DFT results

Compound, Symmetry, System, experimental value, Theory, Result
ScZrFe3Al, P6_3mc, -, -, r²SCAN, mass per unit volume 6.01 g cm⁻³; signed distance to the hull of all other phases (positive above) 11 meV/atom; crystal binding energy relative to isolated atoms 4.84 eV/atom; density of states at the Fermi energy 0.46 per eV per atom
RaTiO3, P63/mmc, -, -, r²SCAN+rVV10, mass per unit volume 7.84 g cm⁻³; signed distance to the hull of all other phases (positive above) -44 meV/atom; crystal binding energy relative to isolated atoms 6.41 eV/atom
Ca3BeV12O32, Cm, -, -, HSE06, mass per unit volume 3.20 g cm⁻³; signed distance to the hull of all other phases (positive above) 51 meV/atom
orthorhombic NbO(PO4), Pnma, -, -, r²SCAN, mass per unit volume 3.32 g cm⁻³; signed distance to the hull of all other phases (positive above) -40 meV/atom; crystal binding energy relative to isolated atoms 6.13 eV/atom
Hf9Zr12N22, P-3m1, -, -, r²SCAN, mass per unit volume 9.60 g cm⁻³; signed distance to the hull of all other phases (positive above) 48 meV/atom; crystal binding energy relative to isolated atoms 7.27 eV/atom; density of states at the Fermi energy 0.14 per eV per atom
CuRu2O6, P321, -, -, r²SCAN, mass per unit volume 6.68 g cm⁻³; signed distance to the hull of all other phases (positive above) 23 meV/atom; crystal binding energy relative to isolated atoms 4.70 eV/atom; density of states at the Fermi energy 0.22 per eV per atom
K2MoO(O2)F4, Cmc21, -, -, r²SCAN+rVV10, mass per unit volume 3.30 g cm⁻³; signed distance to the hull of all other phases (positive above) 78 meV/atom; crystal binding energy relative to isolated atoms 4.46 eV/atom
La2NiHfO6, P2_1/c, -, -, r²SCAN+U, mass per unit volume 7.76 g cm⁻³; signed distance to the hull of all other phases (positive above) 9 meV/atom
Sr13Ca27Al2P28, P3, -, -, LAK, mass per unit volume 2.61 g cm⁻³; signed distance to the hull of all other phases (positive above) 59 meV/atom
Ge4Te3Se4, P-1, no spin, -, r²SCAN+rVV10, mass per unit volume 5.17 g cm⁻³; crystal binding energy relative to isolated atoms 3.28 eV/atom
SmIrSe3, Pnma, -, -, r²SCAN, mass per unit volume 8.95 g cm⁻³; signed distance to the hull of all other phases (positive above) 40 meV/atom
BaV(PO4)2, C2/m, -, -, r²SCAN+U, mass per unit volume 3.86 g cm⁻³; signed distance to the hull of all other phases (positive above) -33 meV/atom
Ni2TiSi2O8, C2/m, -, -, r²SCAN+U, mass per unit volume 4.53 g cm⁻³; signed distance to the hull of all other phases (positive above) 121 meV/atom
TlInW2O8, P-3m1, -, -, r²SCAN+rVV10, mass per unit volume 6.24 g cm⁻³; signed distance to the hull of all other phases (positive above) 75 meV/atom; crystal binding energy relative to isolated atoms 5.77 eV/atom
Fe2GaB2, Cmmm, -, -, r²SCAN, mass per unit volume 7.38 g cm⁻³; signed distance to the hull of all other phases (positive above) 74 meV/atom; crystal binding energy relative to isolated atoms 5.05 eV/atom; density of states at the Fermi energy 0.16 per eV per atom
Ru8Al4Ge3Si3, P4mm, -, -, r²SCAN, mass per unit volume 8.15 g cm⁻³; signed distance to the hull of all other phases (positive above) 54 meV/atom; crystal binding energy relative to isolated atoms 5.61 eV/atom; density of states at the Fermi energy 0.40 per eV per atom
Cs3Ti12Al2Sb6, C2/m, -, -, r²SCAN+rVV10, mass per unit volume 5.21 g cm⁻³; signed distance to the hull of all other phases (positive above) 141 meV/atom; crystal binding energy relative to isolated atoms 4.16 eV/atom; density of states at the Fermi energy 0.57 per eV per atom
MnIn17Ga18As35Te, Pm, -, -, r²SCAN+rVV10, mass per unit volume 5.48 g cm⁻³; signed distance to the hull of all other phases (positive above) 31 meV/atom; crystal binding energy relative to isolated atoms 3.33 eV/atom; density of states at the Fermi energy 0.00 per eV per atom
VF4, C2/c, -, VF4 (hexagonal): density = 3150 kg/m³, r²SCAN+U+rVV10, mass per unit volume 3.22 g cm⁻³; signed distance to the hull of all other phases (positive above) 20 meV/atom
Ag7ZnMnGa7O8S8, P1, -, -, r²SCAN, mass per unit volume 5.12 g cm⁻³; signed distance to the hull of all other phases (positive above) 92 meV/atom; crystal binding energy relative to isolated atoms 3.92 eV/atom
KCo2S2, I4/mmm, -, -, r²SCAN, mass per unit volume 3.98 g cm⁻³; signed distance to the hull of all other phases (positive above) 17 meV/atom; crystal binding energy relative to isolated atoms 3.98 eV/atom; density of states at the Fermi energy 0.37 per eV per atom
KGaTe2, I4/mcm, -, -, r²SCAN+rVV10, mass per unit volume 4.80 g cm⁻³; signed distance to the hull of all other phases (positive above) -54 meV/atom; crystal binding energy relative to isolated atoms 3.08 eV/atom
Ti2Pt3AuAl14, I4/mmm, -, -, r²SCAN, mass per unit volume 6.26 g cm⁻³; signed distance to the hull of all other phases (positive above) 13 meV/atom; crystal binding energy relative to isolated atoms 4.68 eV/atom; density of states at the Fermi energy 0.29 per eV per atom
Ti2TaAu2N2, P6_3/mmc, -, -, r²SCAN, mass per unit volume 12.55 g cm⁻³; signed distance to the hull of all other phases (positive above) 144 meV/atom; crystal binding energy relative to isolated atoms 5.84 eV/atom; density of states at the Fermi energy 0.81 per eV per atom